SnPt<sub>2</sub>Se<sub>6</sub> (No. 12)
functional: r²SCAN+rVV10
ratio of bulk modulus to shear modulus: 1.73
speed of longitudinal sound waves: 3.09 km/s
transverse elastic wave velocity v<sub>t</sub>: 1.77 km/s
mean sound speed: 1.96 km/s
Debye temperature θ<sub>D</sub>: 204 K
minimum lattice thermal conductivity: 0.45 W m⁻¹ K⁻¹

AgPd<sub>3</sub>Te (No. 11)
functional: r²SCAN
real relative permittivity (n² − k²) at 633 nm: -3.6
absorptive part ε<sub>2</sub> of the complex permittivity for 633 nm light: 21

NpNi4Hg (F-43m)
functional: r²SCAN
V<sub>zz</sub> at the Ni nucleus: -4.45 ×10²¹ V/m²
EFG asymmetry parameter η at the Ni site: 0.00
Ni NQCC (absolute value): 17.4 MHz
max. NQR freq. (Ni): 8.72 MHz

Cu<sub>3</sub>Li<sub>2</sub>SbO<sub>8</sub> (No. 148), 121Sb Mössbauer spectroscopy
functional: r²SCAN
Sb isomer shift δ (vs. InSb): 7.65 mm/s
Sb quadrupole coupling constant: 0.78 mm/s
V<sub>zz</sub> at the Sb nucleus: -1.77 ×10²¹ V/m²
EFG asymmetry parameter η at the Sb site: 0.00

Ta2AlB (P63/mmc)
functional: r²SCAN
real relative permittivity (n² − k²) at 633 nm: 4.1
absorptive part ε<sub>2</sub> of the complex permittivity for 633 nm light: 16

Pa<sub>2</sub>ThLa<sub>3</sub>N<sub>6</sub> (No. 12)
functional: r²SCAN
nitrogen 2p density of states at the Fermi energy per eV per nitrogen atom: 0.025

SnCu<sub>2</sub>Na<sub>2</sub>S<sub>4</sub> (No. 12)
functional: r²SCAN
V<sub>zz</sub> at the Na nucleus: 0.66 ×10²¹ V/m²
EFG asymmetry parameter η at the Na site: 0.57
Na NQCC (absolute value): 1.66 MHz
max. NQR freq. (Na): 0.872 MHz
V<sub>zz</sub> at the Cu nucleus: 2.12 ×10²¹ V/m²
EFG asymmetry parameter η at the Cu site: 0.29

orthorhombic Fr3RuH7 (Fmm2)
functional: r²SCAN
electron effective mass along [010]: 0.29 mₑ
c-axis electron effective mass: 0.93 mₑ
m<sub>e</sub>*[100]: 1.0 mₑ

SrCdBiF (P4/nmm)
functional: r²SCAN+rVV10 shifted to the HSE06 gap
calculated absorption onset relative to the band gap: 0.06 eV
direct absorption edge (α = 10 μm⁻¹): 2.12 eV
direct-transition absorption coefficient α(589 nm): 9.3 per μm
ideal solar cell efficiency for a 0.5 μm thick absorber with direct absorption only: 29.1 %

Ca2Zn2Sb3 (C2/m)
functional: r²SCAN+rVV10
cell volume per atom: 26.0 Å^3/atom

CsK3Na2Sb2 (P3m1)
functional: r²SCAN+rVV10
effective mass of electrons in the (001) plane: 0.17 mₑ
c-axis electron effective mass: 0.21 mₑ

La12Ni6Ge (Im-3)
functional: r²SCAN
cell volume per atom: 27.5 Å^3/atom

Rb<sub>2</sub>SeF<sub>6</sub> (No. 164)
functional: r²SCAN
valence-band hole effective mass within the ab plane: 5.2 mₑ
c-axis hole effective mass: 30 mₑ

Fe<sub>8</sub>Ba<sub>6</sub>S<sub>15</sub> (No. 87)
functional: r²SCAN
⟨q<sub>Bader</sub>⟩(Ba): 1.51 e
⟨q<sub>Bader</sub>⟩(Fe): 1.04 e
⟨q<sub>Bader</sub>⟩(S): -1.16 e

Pt<sub>2</sub>Ca<sub>2</sub>Si<sub>3</sub> (No. 63)
functional: r²SCAN
calculated electronic band gap: 0.00 eV

InZn<sub>2</sub>Au<sub>2</sub>Ca (No. 164)
functional: r²SCAN
interband imaginary permittivity ε″ at 0.5 eV: 73
interband imaginary permittivity ε″ at 0.75 eV: 41
interband imaginary permittivity ε″ at 1 eV: 26
interband imaginary permittivity ε″ at 1.25 eV: 20
interband imaginary permittivity ε″ at 1.5 eV: 21
interband imaginary permittivity ε″ at 2 eV: 17

Ba3Cr2O8 (Cc)
functional: r²SCAN+U
C46: 6.2 GPa

ZrIrSb (F-43m)
functional: r²SCAN
bulk elastic modulus: 162 GPa

Er2CuGe6 (Amm2)
functional: r²SCAN
V<sub>zz</sub> at the Cu nucleus: -0.95 ×10²¹ V/m²
EFG asymmetry parameter η at the Cu site: 0.32
Cu NQCC (absolute value): 5.05 MHz
max. NQR freq. (Cu): 2.57 MHz

Bi<sub>3</sub>AsTe<sub>6</sub> (No. 160)
functional: r²SCAN+rVV10
electron DOS mass m<sub>de</sub>: 0.30 mₑ
effective density of states in the conduction band at 300 K: 4.1e+18 cm⁻³
energy separation to the next conduction band: 0.29 eV
m<sub>h</sub>*: 0.30 mₑ
hole density-of-states effective mass: 0.39 mₑ
valence band effective density of states N<sub>v</sub> at 300 K: 6.2e+18 cm⁻³

ordered Hf<sub>0.5</sub>Zr<sub>0.5</sub>Al (No. 123)
functional: r²SCAN
remark: metallic, and in good metals electrons carry most of the heat
ratio of bulk modulus to shear modulus: 1.72
speed of longitudinal sound waves: 5.32 km/s
transverse elastic wave velocity v<sub>t</sub>: 3.04 km/s
mean sound speed: 3.38 km/s
Debye temperature θ<sub>D</sub>: 378 K
minimum lattice thermal conductivity: 0.89 W m⁻¹ K⁻¹

PaHgBaBr<sub>6</sub> (No. 163)
functional: r²SCAN+rVV10
separation of the two highest valence bands in the VBM spin channel: 0.00 eV
energy separation between the spin-up and spin-down valence-band maxima: 0.60 eV

NaFeP2O8 (P-1)
functional: r²SCAN+U
separation of the two highest valence bands in the VBM spin channel: 0.06 eV

InMg<sub>5</sub>Y<sub>6</sub> (No. 65)
functional: r²SCAN
cell volume per atom: 27.4 Å^3/atom